Within r2SCAN+rVV10, the etch step (*Si)2(*SiCl)GeCl + Cl(g) → Ge-Cl-Si, with the radical bridging the two atoms whose bond has parted (Cl• breaking the Ge-Si dimer bond, from the Ge side) on Si0.5Ge0.5(100)-(2×1) with one Cl per dimer atom (1.22 nm² cell, Ge site starting with one 2.16 Å bond to Cl and 2.40, 2.41 and 2.46 Å bonds to Si) (remark: not checked against measurements; one random arrangement of the alloy; without the halogen atom's spin-orbit coupling) is found to have a pre-reaction adsorption energy, negative for a bound state of -0.26 eV.
The etch step (*Si)SiCl3 + Cl(g) → *Si• + SiCl4(g) (Cl• breaking the last Si-Si back bond; once the site has reacted with 2 Cl2; Ge in place of one of the site's Si neighbours) on Si(100)-(2×1) slab fully Cl-capped at the dimers, one Cl per dimer atom (1.18 nm^2 surface supercell) was studied in rev-vdW-DF2//r2SCAN+rVV10 (remark: not checked against measurements; includes the strain of a crowded layer; without the halogen atom's spin-orbit coupling), where its pre-reaction adsorption energy, negative for a bound state equals -0.47 eV, its energy of reaction between the separated reactants and the separated products equals -4.24 eV and its energy of the adsorbed products relative to the separated reactants, before desorption equals -4.55 eV.
Within r2SCAN+rVV10, the etch step (*Ge)2GeBr2 + HF(g) → (*Ge)GeBr2F + *GeH (HF breaking the Ge-Ge back bond; once the site has reacted with 1 Br2) on Br-Ge(100) surface (2×1, 1 Br on each dimer atom) (supercell cross-section 1.28 nm²) (remark: not checked against measurements; includes the strain of a crowded layer) is found to have a pre-reaction adsorption energy (negative = favorable) of -0.28 eV and an E(product) − E(separated reactants) at the best site found of 0.43 eV.
Within HSE06-D3(BJ)//r2SCAN+rVV10 with a ωB97M-V cluster correction, the ligand transfer O* + CCl4 → O-CCl3* + Cl*, which hands Cl to a top Si atom (originally bonded to 4 O) on amorphous SiO2 presenting 1.4 free OH per nm² (1.45 nm^2 surface supercell) (remark: not checked against measurements; one patch of a glass that a learned potential made; the site is in a strained three-membered ring; the surface is metastable, as it has a lower form) is found to have a pre-reaction adsorption energy, negative for a bound state of -0.61 eV and a product energy with respect to the separated reactants of -1.73 eV.
Within HSE06-D3(BJ)//r2SCAN+rVV10, the reaction O-H* + SiH3(NiPr2) → O-SiH3* + HNiPr2 (first ligand exchange) on hydroxylated wurtzite ZnO(0001) with 5.6×10¹⁴ cm⁻² bridging OH groups (periodic surface cell, 1.08 nm²) (remark: not checked against measurements; other bonds change too; the polar slab has an unscreened field) is found to have an adsorption energy prior to reaction, negative for binding of -1.58 eV.
The reaction N-H* + HfCp(NMe2)3 → N-Hf(NMe2)3* + CpH (first ligand exchange) on β-Si3N4(0001) surface with 6.0 NH2/nm² and 6.0 NH/nm² (periodic surface cell, 1.50 nm²) was studied in RPBE//r2SCAN+rVV10 (remark: not checked against measurements), where its adsorption energy prior to reaction, negative for binding equals 0.46 eV, its E(separated products) − E(separated reactants) equals 0.87 eV, its reaction energy ΔE, separated reactants → separated products, at the most favorable site found equals 1.12 eV, its E(adsorbed products) − E(separated reactants), before desorption equals 1.18 eV and its desorption energy of the gas-phase product equals -0.31 eV.
The reaction SiH2Cl2(g) + H* → SiH2Cl* + HCl(g) (exchange with a surface group; the two bonds swap partners) at a surface Si atom on hydrogen-covered 4H-SiC(0001) (periodic surface cell, 0.98 nm²) was studied in RPBE//r2SCAN+rVV10 (remark: not checked against measurements), where its adsorption energy prior to reaction, negative for binding equals 0.10 eV, its E(separated products) − E(separated reactants) equals 1.42 eV, its E(adsorbed products) − E(separated reactants), before desorption equals 1.44 eV and its desorption energy of the gas-phase product equals -0.02 eV.
Within HSE06-D3(BJ)//r2SCAN+rVV10, the reaction O-H* + SiMe3(NMe2) → O-SiMe3* + HNMe2 (first ligand exchange) on hydroxylated monoclinic HfO2(-111), with 2.3 terminal OH, 2.3 bridging OH and 2.3 H2O per nm² (slab area 1.31 nm² per cell) (remark: not checked against measurements) is found to have an adsorption energy prior to reaction (negative values indicate binding) of -0.92 eV, a net energy change from isolated reactants to isolated products of -0.76 eV and a ΔE_rxn (separated reactants → separated products, best site found) of -1.02 eV.
The reaction SiH2Cl2 → SiH2Cl* + Cl* (dissociative adsorption) on adsorbate-free W(110) (periodic surface cell, 1.13 nm²) was studied in r2SCAN+rVV10 (remark: not checked against measurements), where its adsorption energy prior to reaction, negative for binding equals -3.14 eV and its E_rxn (product vs. separated reactants) equals -3.97 eV.
The reaction SiH4(g) → SiH3* + H* (dissociative adsorption; SiH3 goes to the As atom and H to the Ga atom) at a threefold atom at the trench's edge and the dimer atom that it bears (bare Ga and bare As) on clean GaAs(001) beta2(2x4) (periodic surface cell, 2.55 nm²) was studied in ωB97M-V//r2SCAN+rVV10 (remark: not checked against measurements), where its adsorption energy prior to reaction, negative for binding equals -0.39 eV and its E_rxn (product vs. separated reactants) equals -0.77 eV.